First-principles data

Within optPBE-vdW, an atomically thin sheet of TaSn3S8 (C2/m, No. 12) (2-layer stack) is found to have a density of states within about 0.2 eV of the Fermi energy of 0.165 states/eV per atom. A neutral vacancy on the indium sublattice (site 1 of 4) in a sheet of In2GaTeSe2 (36 atoms/cell) was studied in PBEsol (remark: doubtful), where its electron work function equals 5.26 eV. Within HSE06, a (10-10) slab of La2Ir (thickness of about 11 Å, with substitution of the outermost La by Lu) is found to have a density of states within about 0.2 eV of the Fermi energy of 0.567 states/eV per atom. A substitutional gold impurity at the lead site (site 2 of 2) in PZT 50/50 (Pb2ZrTiO6) (R3m, No. 160) (1/8 substitution) was studied in WC, where its theoretical max. energy gap near E_F equals 1.677 eV and its theoretical energy separation between the highest filled and lowest empty states equals 0.284 eV. The (001) surface of SiSn (Fmmm) (21.9 Å film, hydrogen-capped) was studied in TM, where its electron work function equals 4.11 eV. A substitutional indium impurity at the zinc site (site 5 of 7) in CdZn7Te8 (P3m1, No. 156) (1/21 substitution) was studied in MACE-MPA-0 (machine-learned potential), where its substitutional energy equals 0.55 eV. A substitutional iridium impurity at the titanium site in Ti3Pt (Pm-3n, No. 223) (1/24 substitution) was studied in PET-OMAD-S (machine-learned potential), where its substitutional energy equals -0.80 eV. An atomically thin sheet of PbMn2Br6 (C2/m, No. 12) (1 layer thick) was studied in HISS, where its theoretical electronic band gap equals 4.45 eV.